rev-vdW-DF2 gives ordered AlP0.5As0.5 (space group Cm) (+1% axial strain along [100] at fixed cross-section) (remark: doubtful: it includes the strain energy of another functional's geometry) an energy relative to the unstrained structure of -0.518 meV per atom.